Within GAM, ordered GaAs₀.₅Sb₀.₅ in #156 (under 2 GPa) is found to have a lowest Γ-point phonon frequency excluding acoustic modes (imaginary reported as negative) of 39.91 cm⁻¹.
Within hybrid DFT (HSE06), TaRh in #123 is found to have a calculated VBM–CBM gap of 0.00 eV. In experiments on TaRh (phase not stated), the band gap is 0 eV (a metal, no gap).